Simulation summary

At the r2SCAN+rVV10 level, monoclinic InSbSe (No. 12) shows a formation energy of -0.31 eV per atom. According to r2SCAN, tetragonal Ta<sub>2</sub>ReB<sub>2</sub> (No. 127) has a formation energy of -0.77 eV per atom. At the r2SCAN+rVV10 level, Zr3Cd2O (P4132) shows a formation energy of -1.07 eV per atom. According to r2SCAN+rVV10, monoclinic Ca<sub>2</sub>W<sub>3</sub>O<sub>8</sub> (No. 8) has a formation energy of -2.57 eV per atom. According to r2SCAN, orthorhombic TlCuZrSe<sub>3</sub> (No. 63) has a formation energy of -1.03 eV per atom. Experiment gives DyAlO3 (Pnma) a formation enthalpy of -1794.6 kJ/mol (perovskite, 298 K). At the r2SCAN+rVV10 level, orthorhombic DyAlO<sub>3</sub> (No. 62) shows a formation energy of -3.75 eV per atom. At the r2SCAN level, orthorhombic PdSe<sub>2</sub> shows a formation energy of -0.33 eV per atom. According to r2SCAN, tetragonal Pd<sub>5</sub>Ag<sub>2</sub>Sn (No. 139) has a formation energy of -0.30 eV per atom. According to r2SCAN+rVV10, trigonal In<sub>2</sub>BiTe (No. 164) (non-spin-polarized) has a formation energy of -0.18 eV per atom. At the r2SCAN level, monoclinic Cu<sub>2</sub>ZnSiTeS<sub>3</sub> (No. 8) shows a formation energy of -0.53 eV per atom. According to r2SCANh, Ba2Sn3O8 (C2/m) has a formation energy of -2.27 eV per atom. At the HSE06 level, LuTiSbO6 (P312) shows a formation energy of -2.67 eV per atom. At the r2SCAN+rVV10 level, orthorhombic La<sub>3</sub>ZnO (No. 63) shows a formation energy of -1.35 eV per atom. At the r2SCAN level, rhombohedral Mn<sub>2</sub>Ru<sub>4</sub>GaGe (No. 166) shows a formation energy of -0.35 eV per atom. According to r2SCAN+rVV10, SmGaO3 (Pnma) has a formation energy of -3.03 eV per atom. At the r2SCAN+rVV10 level, rock-salt LaO shows a formation energy of -3.13 eV per atom.